Computed values

Crystal, Symmetry, Case, Functional, Remark, Result
W-Rh compound WRh, P4/mmm, "(110) facet, 7.7 Å thin film", r2SCAN, -, mean density of states in a window of roughly ±0.2 eV centred on E_F 0.988 states/eV per atom
Ta-Mo compound TaMo5, P-3m1, "(10-10) facet, 7.7 Å thin film", HSEsol+SOC, -, mean density of states in a window of roughly ±0.2 eV centred on E_F 0.623 states/eV per atom
Y-Cu-Al compound YCu4Al2, I4/mmm, "(101) facet, 7.9 Å thin film", WC, doubtful, mean density of states in a window of roughly ±0.2 eV centred on E_F 0.362 states/eV per atom
Pd-In compound Pd8In, -, "(110)-oriented film, parent-cubic {100} orientation, thickness of about 12 Å, with replacement of the outermost palladium by nickel", PBEsol, -, mean density of states in a window of roughly ±0.2 eV centred on E_F 1.424 states/eV per atom; spin polarization ratio near the Fermi energy -59.21 %; maximum local spin moment 0.707 μ_B